{"formula": "GeSSe", "case": "isolated sheet, lattice parameters set to TiSSe values", "xc": "LDA", "DOS within ~0.2 eV of E_F [states/eV per atom]": 0.315}
{"formula": "PdNiSi2", "sg": "No. 4", "case": "(010)-plane biaxial strain: +0.5%", "xc": "PBE", "cell volume per atom [Å3/atom]": 13.1}
{"formula": "Au2S3", "sg": "Fdd2", "xc": "WC", "remark": "doubtful: it includes the strain energy of another functional's geometry", "ΔE_f [eV per atom]": 0.04}
{"formula": "GeSn2ZnO4", "sg": "No. 44", "case": "under 3 GPa", "xc": "LDA", "calculated energy gap [eV]": 1.00}